Computed values

MgZn3O4 [Cm], interstitial H, in the growth that favours it most by r²SCAN with HSE06 band edges -> energy of defect formation with the Fermi level at the gap centre 0.54 eV
GaNbO4 [C2/m], F on O's site, site 4i at 0.14 0 0.02, in the growth that favours it most by r²SCAN with HSE06 band edges (remark: further charges may be stable) -> energy of defect formation with the Fermi level at the gap centre -0.74 eV
Y₃ScO₆ [No. 148], Sc_Y center, under the most favorable growth conditions for the defect by r²SCAN with HSE06 band edges (remark: further charges may be stable) -> energy of defect formation with the Fermi level at the gap centre 0.32 eV
AlAsO4 [P3121], Si on Al's site, in the growth that favours it most by r²SCAN with HSE06 band edges -> energy of defect formation with the Fermi level at the gap centre 0.44 eV
Sr3O(CO4) [I4/mcm], Cl on O's site, site 16l at 0.12 0.62 0.33, in the growth that favours it most by r²SCAN with HSE06 band edges -> energy of defect formation with the Fermi level at the gap centre 2.17 eV
K₃NaTh₂O₆ [No. 15], vanadium substituting for Th, crystallographic site 4e at (0, 0.25, 0.25), synthesis conditions most favoring the defect by r²SCAN with HSE06 band edges -> energy of defect formation with the Fermi level at the gap centre 2.64 eV
InAl₃As₄ [No. 215], V_In center, under the most favorable growth conditions for the defect by r²SCAN with HSE06 band edges -> energy of defect formation with the Fermi level at the gap centre 2.71 eV
ZnWN₂ [No. 194], Nb_W center, assuming phase equilibrium with the bulk decomposition products by r²SCAN with HSE06 band edges -> energy of defect formation with the Fermi level at the gap centre -0.09 eV
kyawthuite (BiSbO₄) [No. 15], Bi_Sb center, under the most favorable growth conditions for the defect by r²SCAN with HSE06 band edges (remark: further charges may be stable) -> energy of defect formation with the Fermi level at the gap centre 1.21 eV
HfZr₃O₈ [No. 121], V_Hf center, under the most favorable growth conditions for the defect by r²SCAN with HSE06 band edges -> energy of defect formation with the Fermi level at the gap centre 1.43 eV
SrGeTeO6 [P312], Te on Ge's site, in the growth that favours it most by r²SCAN with HSE06 band edges (remark: further charges may be stable) -> energy of defect formation with the Fermi level at the gap centre 0.46 eV
Sn₃GeO₈ [No. 71], Sb_Sn center, Wyckoff position 2a at (0, 0, 0), chemical potentials most favourable to the defect by r²SCAN with HSE06 band edges (remark: further charges may be stable) -> energy of defect formation with the Fermi level at the gap centre -1.27 eV
ferroelectric orthorhombic ZrO₂, K_Zr center, under the most favorable growth conditions for the defect by r²SCAN with HSE06 band edges -> energy of defect formation with the Fermi level at the gap centre 1.60 eV
BaHf₂O₅ [No. 12], La_Ba center, 4i, frac. coords. 0.15 0 0.5, growth conditions minimizing the defect's E_form by r²SCAN with HSE06 band edges (remark: further charges may be stable) -> energy of defect formation with the Fermi level at the gap centre -1.50 eV
In₂MoO₆ [No. 136], Nb_Mo center, under the most favorable growth conditions for the defect by r²SCAN with HSE06 band edges -> energy of defect formation with the Fermi level at the gap centre 1.03 eV
Sr₆ScAl(BO₃)₆ [No. 148], Gd_Sr center, under the most favorable growth conditions for the defect by r²SCAN with HSE06 band edges -> energy of defect formation with the Fermi level at the gap centre -0.04 eV